Calculated properties

PET-OMat-S (machine-learned potential) run on Ag3Cu3Sn2 (Pm), +2% biaxial strain in the (001) plane finished: strain-induced change in total energy = 2.432 meV atom⁻¹, mean in-plane stress σ_∥ (positive = tensile) = 1.098 GPa
PBE+D3(BJ) run on tetragonal KBr2Cl (P4/mmm, No. 123) finished: theoretical direct gap E_g,dir = 1.462 eV
revPBE run on alpha-quartz SiO2 (P3121), +2.4% biaxial strain in the (0001) plane, other dimensions held (remark: doubtful) finished: harmonic average of the effective mass of holes over crystal directions = 3.597 m_e
r2SCAN run on zinc blende Si0.5Ge0.5 finished: atomic volume = 21.5 Å³ per atom
SevenNet-0 (machine-learned potential) run on NaIO2Br2 (Cmcm) (remark: doubtful: it relaxed to a cell whose proportions differ from the given one's by over 8%) finished: bulk elastic modulus = 12 GPa
PBEsol run on ordered CdS0.5Se0.5, two-dimensional structure finished: theoretical energy gap = 0.41 eV
revTPSS run on BiSbS3, two-dimensional structure finished: ionization potential (IP) = 6.31 eV
PBE run on FePtNi2 (P-6m2), +2.4% uniaxial strain along [1-100] finished: length of lattice vector a = 2.678 Å, lattice parameter c = 8.336 Å, volumetric mass density = 12.00 g/cc, mean nearest-neighbour (NN) spacing = 2.509 Å, minimum first-shell coordination distance d_min of Fe = 2.473 Å, largest Fe–ligand distance in the first coordination shell = 2.678 Å